HISS gives a Ga DB (N_3 back-bonds) with added F, Si₃N₄ on polar GaN, near-interface (0.6 Å from the Si₃N₄/Ga-face GaN(0001) interface (interface 1), on the GaN side) (remark: one site in one model; the defect moves or rebonds away from this site; the site was built around H, so may be tight; a lower structure may be missing; the passivant also bonds to other atoms; not checked against measurements) a binding energy relative to an isolated F atom with the Fermi level at the conduction band minimum of GaN (positive = bound) of 4.94 eV.
DFT (r2SCAN) gives the oxygen-vacancy–fluorine complex near the interface of Al₂O₃-capped GaN(0001) (Al₂O₃/GaN interface #1 (Ga-polar, (0001)), 1.1 Å on the amorphous Al₂O₃ side) (remark: one site in one model; includes a wider rearrangement of the stack; not checked against measurements) a F binding energy at fixed charge state q = +1 (free-atom reference, positive = bound) of 6.58 eV and a binding energy relative to an isolated F atom with the Fermi level at the conduction band minimum of GaN (positive = bound) of 5.97 eV.
HISS gives near-interface C_O plus F in an a-Al₂O₃/a-InGaZnO₄ stack (within non-crystalline InGaZnO₄, 1.2 Å from interface no. 1) (remark: one site in one model; includes a wider rearrangement of the stack; its depth differs with its charge; not checked against measurements) a F binding energy at fixed charge state q = 0 (free-atom reference, positive = bound) of 4.05 eV.
DFT (r2SCAN) gives near-interfacial V_O (F added) in HfO₂/Si(001) (interface 1 (upper Si(001) against HfO₂) + 6.5 Å into a-HfO₂) (remark: one site in one model; a lower structure may be missing; not checked against measurements) a F detachment energy to a free atom (electron chemical potential at the Si valence band top, positive if bound) of 6.31 eV and a fluorine binding energy referenced to the free atom for a Fermi level in the middle of the silicon band gap (positive when bound) of 6.69 eV.
HISS gives the nitrogen-vacancy–fluorine complex near the interface of Al₂SiO₅-capped GaN(0001) (1.5 Å from the Al₂SiO₅/Ga-face GaN(0001) interface (interface 1), on the GaN side) (remark: one site in one model; the defect moves or rebonds away from this site; includes a wider rearrangement of the stack; not checked against measurements) a F binding energy at fixed charge state q = +2 (free-atom reference, positive = bound) of 4.33 eV, a F binding energy E_b (free-atom reference, E_F at the GaN VBM, positive = bound) of 1.20 eV and a BE w.r.t. free F atom (positive = bound, midgap E_F in GaN) of 3.23 eV.
HSE06+D3(BJ) gives an S vacancy with added F near the interface of h-BN on monolayer MoS2 (1.5 Å into the monolayer MoS2 from interface 1) (remark: one site in one model; includes a wider rearrangement of the stack; a broken-symmetry spin state; not checked against measurements) a F binding energy at fixed charge state q = -1 (free-atom reference, positive = bound) of 3.71 eV and a F binding energy vs. the free atom, positive when bound, E_F at the 1L-MoS₂ CBM of 3.71 eV.
hybrid DFT (HSE06) predicts that a nitrogen dangling bond with three Ga neighbours plus an added F atom, near the interface of SiO₂ grown on the polar faces of GaN (1.1 Å from the SiO₂/N-face GaN(000-1) interface (interface 2), on the GaN side) (remark: one site in one model; the site was built around H, so may be tight; a lower structure may be missing; not checked against measurements) has a F binding energy at fixed charge state q = 0 (free-atom reference, positive = bound) of 2.22 eV, a F binding energy E_b (free-atom reference, E_F at the GaN VBM, positive = bound) of 2.22 eV and a BE w.r.t. free F atom (positive = bound, midgap E_F in GaN) of 2.22 eV.
hybrid DFT (HSE06) gives an In dangling bond (backed by two As and two O) with added F near the interface of Al2O3 on In-terminated InAs(001) (1.0 Å into the InAs from interface 1, the upper cation-terminated (001) face of InAs against Al2O3) (remark: one site in one model; the site was built around H, so may be tight; a lower structure may be missing; the passivant also bonds to other atoms; not checked against measurements) a F binding energy E_b (free-atom reference, E_F at the InAs VBM, positive = bound) of 3.11 eV, a BE w.r.t. free F atom (positive = bound, midgap E_F in InAs) of 3.24 eV and a binding energy relative to an isolated F atom with the Fermi level at the conduction band minimum of InAs (positive = bound) of 3.36 eV.
hybrid DFT (HSE06) gives V_O–F complex near the a-ZrO₂/a-Al₂O₃ interface (within non-crystalline Al₂O₃, 5.2 Å from interface no. 1) (remark: one site in one model; a nearby site is lower; a lower state of another sort isn't counted; not checked against measurements) a F binding energy at fixed charge state q = +1 (free-atom reference, positive = bound) of 7.21 eV and an E_bind of F (isolated-atom reference, positive = stable against loss of the atom), E_F at the amorphous ZrO₂ CBM of 4.52 eV.
HISS predicts that N on O's site with added F near the interface of amorphous HfO2 on amorphous In2O3 (2.3 Å into the amorphous In2O3 from interface 1) (remark: one site in one model; includes a wider rearrangement of the stack; not checked against measurements) has a F binding energy at fixed charge state q = +4 (free-atom reference, positive = bound) of 5.33 eV, a F binding energy at fixed charge state q = +3 (free-atom reference, positive = bound) of 5.87 eV and an E_bind of F (isolated-atom reference, positive = stable against loss of the atom), E_F at the amorphous In₂O₃ CBM of 4.09 eV.
hybrid DFT (HSE06) predicts that an As dangling bond (backed by two Ga and one As) with added F near the interface of Al2O3 on As-terminated GaAs(001) (interface 2: GaAs(001)/Al₂O₃, lower GaAs face, As termination, 1.2 Å into GaAs) (remark: one site in one model; the site was built around H, so may be tight; a lower structure may be missing; the passivant doesn't stay bonded at the defect; the defect moves or rebonds away from this site; not checked against measurements) has a F binding energy at fixed charge state q = -1 (free-atom reference, positive = bound) of 3.43 eV and a F binding energy E_b (free-atom reference, E_F at the GaAs VBM, positive = bound) of 4.08 eV.
hybrid DFT (HSE06) gives V_O+F near the SiO₂/4H-SiC polar-face interfaces (2.6 Å deep in amorphous SiO₂ measured from interface 1, SiO₂ on the (0001) Si face of 4H-SiC) (remark: one site in one model; the carrier is trapped on other atoms nearby; not checked against measurements) a F binding energy at fixed charge state q = +1 (free-atom reference, positive = bound) of 6.35 eV.